HISS run on vacant O site with NH introduced, near the interface of amorphous Al2O3 on amorphous InGaZn4O7, 0.1 Å from interface 1 on the amorphous Al2O3 side (remark: one site in one model; a metastable level in HSE06; the passivant doesn't stay bonded at the defect; includes a wider rearrangement of the stack; the same calculation in HSE06 missed its lab check) finished: (+2/+1) charge transition level above the a-InGaZn4O7 VBM = 2.36 eV